Simulation summary

When CaFeIn3O4 in R-3m, No. 166 is calculated with r2SCAN, the average volume per atom is 17 Å³ per atom.

We ran r2SCAN+U+rVV10 on MnNbP2O6 in P1, No. 1 and found that its formation energy per atom is -2.2 eV atom⁻¹.